| Formula | Case | Functional | Fermi contact hyperfine coupling a_iso of ¹⁷O [MHz] | ¹⁷O anisotropic hfi parameter (A∥ − a)/2 [MHz] | ¹⁷O CQ [MHz] | Spin-up minus spin-down electron count in the atom's Voronoi cell [electrons] |
|---|---|---|---|---|---|---|
| m-hafnia | scandium-hydrogen pair (Sc_Hf–Hᵢ), charge +1, spin 1/2, about C1 symmetry, nucleus: O with 3 Hf at 2.05 to 2.13 Å, 2.72 Å from the atom with the most spin | DD-PBE0 on HSE06 geometries | -4.79 | -7.44 | 0.70 | 0.042 |